First-principles data

r²SCAN predicts that Sc4AsP2 [#63] has a C11 of 175 GPa, a C12 of 59.2 GPa, a C13 of 47.2 GPa, a C22 of 144 GPa, a C23 of 67.8 GPa and a C33 of 154 GPa.

HSE06 gives Sr2CoPoO6 [#14] a maximum absolute site-projected moment within Co spheres of 2.58 Bohr magnetons.

r²SCAN predicts that Sc4In [#139] has a magnetization M of 0.00 μB/atom.

r²SCAN predicts that Sc4MgGa5 [#123] has a cell volume per atom of 18.6 A^3/atom.